Computed values

1. Sn transport along the (11-21)/[1-100] symmetric tilt grain boundary in hexagonal close-packed Ru: RPBE (remark: the same calculation in r2SCAN missed its lab check) vacancy-mediated migration barrier of substitutional Sn on Ru sites along [1-100], as an Sn–vacancy pair 1.77 eV, vacancy-mediated migration barrier of substitutional Sn on Ru sites along [11-2-6], as an Sn–vacancy pair 1.77 eV